DFT results

At the at 0 K, r2SCAN level, chalcopyrite ZnGeP2 in #122 shows a max. clamped EO coefficient rij of 3.01 pm/V, a constant-strain n³r normalised by the permittivity along the field for the most favourable direction of 8.47 pm/V and a max. n³r^S of 103.1 pm/V.